Simulation summary

wolframite-type indium vanadate, oxygen-site phosphorus (P$_{O}$) (2-fold site), P doping level: 12.5%; mBJ; total spin magnetic moment of the cell: 1 μB; maximum spin magnetic moment on a single atom: 0.887 μB